Simulation summary

At the r2SCAN+rVV10 level, MoO2Cl2 adsorbed on a full inhibitor layer of butanethiol (bound by BuSH + OH* → C4H9S* + H2O; 5.5 per nm²), less one molecule per cell, on (0001) facet of wurtzite-type ZnO bearing 5.6 bridging hydroxyl (OH) groups per square nanometer (1.44 nm² cell) (remark: it binds more strongly between the inhibitors; the polar slab has an unscreened field) shows a shortest distance from the molecule's Mo to an inhibitor's H of 3.16 Å, a height of the precursor Mo atom above the topmost heavy atom of the undisturbed layer of 1.1 Å and a net molecular charge in the adsorbed state (Bader partitioning) of -0.02 e.
According to r2SCAN+rVV10, MoO2Cl2 adsorbed on a full inhibitor layer of acetic acid (bound by AcOH → C2H3O2* + ½ H2; 7.2 per nm²), less one molecule per cell, on clean Pt(111) surface (1.67 nm² cell) has a shortest distance from the molecule's Mo to an inhibitor's H of 3.14 Å, a height of the precursor Mo atom above the topmost heavy atom of the undisturbed layer of 1.8 Å and a net molecular charge in the adsorbed state (Bader partitioning) of -0.27 e.
According to r2SCAN+rVV10, MoO2Cl2 adsorbed on a full inhibitor layer of butanoic acid (bound by nPrCOOH → C4H7O2* + ½ H2; 5.6 per nm²) on clean TiN(100) (1.78 nm² cell) (remark: the adsorbed precursor is ionized, so this holds only at about one per cell) has a shortest distance from the molecule's Mo to an inhibitor's H of 3.02 Å, a height of the precursor Mo atom above the topmost heavy atom of the undisturbed layer of 1.3 Å and a net molecular charge in the adsorbed state (Bader partitioning) of -0.48 e.